Q: What does DFT-PBE give for the (10-11) facet of α-Ga2O3 (No. 167) (4.1 Å thin film)?
A: The valence band maximum below the vacuum level is 7.01 eV.

Q: What does MACE-MPA-0+D3(BJ) (machine-learned potential) give for the (010) facet of ordered Cd0.25Mg0.75O (No. 8) (6.7 Å thin film)?
A: The surface energy σ is 1.41 J/m^2.

Q: What does DFT-r2SCAN give for In3SbAs2 (No. 36) (remark: doubtful: it includes the strain energy of another functional's geometry)?
A: The ΔH_mix relative to InSb (P63mc) and InAs (P63mc) is 9.233 meV per atom.

Q: What does DFT-PBEsol give for a neutral Ru vacancy in 4H-BaRuO3 (P63/mmc) (40-atom cell) (remark: doubtful)?
A: The average DOS within approximately ±0.4 eV of the Fermi level is 0.609 states/eV per atom.